HISS gives V_Ge near the SiO$_{2}$/Si$_{0.5}$Ge$_{0.5}$(001) interface with Si$_{0.5}$Ge$_{0.5}$ coherently strained to Si (depth in Si$_{0.5}$Ge$_{0.5}$ = 4.9 Å relative to interface 2, first-shell neighbours 2×Ge, 2×Si) (remark: one site in one model; shallow levels aren't counted; a nearby site is lower; a lower state of another sort isn't counted; the defect moves or rebonds away from this site) a stable charge with the Fermi level at the VBM of Si0.5Ge0.5 of 1 e and a stable charge with the Fermi level at the CBM of Si0.5Ge0.5 of -2 e. r²SCAN predicts that a Ge vacancy with added H near the interface of pseudomorphic Si0.5Ge0.5 on Si(001) (3.5 Å from interface 1 on the Si$_{0.5}$Ge$_{0.5}$ side) (remark: one site in one model; shallow levels aren't counted) has a stable charge with the Fermi level at the VBM of Si0.5Ge0.5 of 0.00 e and a stable charge with the Fermi level at the CBM of Si0.5Ge0.5 of -1 e.